Simulation summary

ZnTe (space group F-43m), W in an interstitial position | DFT-HSE06 (remark: a lower state may be missing; spin-orbit coupling matters here, and is left out; less sure for a partly filled d or f shell; a charge may not be stable; this method missed its lab check) | (3+/2+) level relative to the valence band maximum 0.28 eV | (3+/2+) level's depth below the conduction band minimum 2.04 eV | (0/2−) level relative to the valence band maximum 2.19 eV | (0/2−) level's depth below the conduction band minimum 0.13 eV
wurtzite GaN (space group P6_3mc), W in an interstitial position, μ_tot(q = +3) = 1 μB, μ_tot(q = +2) = 2 μB, q = +2 in a metastable atomic configuration | DD-r²SCAN | (3+/2+) level relative to the valence band maximum 2.24 eV | (3+/2+) level's depth below the conduction band minimum 1.45 eV
α-SnO, W-on-Sn substitution | HSE06 + a hydrogenic model with r²SCAN's band mass (remark: an unsure finite-size correction; spin-orbit coupling matters here, and is left out; less sure for a partly filled d or f shell; this method missed its lab check) | (2+/1+) level relative to the valence band maximum 0.30 eV | (2+/1+) level's depth below the conduction band minimum 0.04 eV | (1+/0) level relative to the valence band maximum 0.33 eV | (1+/0) level's depth below the conduction band minimum 0.01 eV
β-Si3N4, O in an interstitial position, lowest-energy configuration for each charge state | DFT-HSE06 (remark: a doubtful state; not checked against measurements) | (0/2−) level relative to the valence band maximum 2.45 eV | pressure coefficient of ε(0/-2) − EV 4 meV/GPa | pressure coefficient of EC − ε(0/-2) 10 meV/GPa